Computed values

## InGaZnO4 in the amorphous state, O atom (neighbours Ga at 1.94 Å (which has 5 O), Zn at 1.97 Å (4 O), In at 2.20 Å (5 O), In at 2.33 Å (4 O); 2.62 Å from the defect) at an O vacancy with one H 2.5 Å away (charge 0; as H on metal; the missing O was bonded to 2 In and 2 Zn; the metals nearest to the vacant site are In at 2.3 Å, Zn at 2.4 Å, Zn at 2.4 Å, In at 2.8 Å and Zn at 2.9 Å)
HSE06 on r2SCAN geometries results
remark: not checked against measurements; a learned potential made the glass; it may ionize in a larger cell; this form is never the stable one in HSE06
isotropic hyperfine interaction constant of the ¹⁷O nucleus: -107 MHz
¹⁷O hyperfine tensor eigenvalue closest to zero: -99.0 MHz
principal value of A(¹⁷O) with the second-largest magnitude: -99.0 MHz
¹⁷O HFC tensor principal value of greatest magnitude: -124 MHz

## amorphous Ga-Zn oxide (Ga:Zn = 2:1), O atom (neighbours Ga at 1.86 Å (which has 4 O), Ga at 1.89 Å (5 O), Ga at 1.99 Å (4 O); 2.48 Å from the defect) at an O vacancy (charge +1; the missing O was bonded to 2 Ga and 1 Zn; nearest metals Ga at 1.6 Å, Zn at 1.8 Å, Ga at 3.1 Å, Zn at 3.3 Å and Ga at 3.5 Å)
r²SCAN results
remark: not checked against measurements; a learned potential made the glass; this form is never the stable one in HSE06
isotropic hyperfine interaction constant of the ¹⁷O nucleus: -131 MHz
¹⁷O hyperfine tensor eigenvalue closest to zero: -115 MHz
principal value of A(¹⁷O) with the second-largest magnitude: -115 MHz
¹⁷O HFC tensor principal value of greatest magnitude: -161 MHz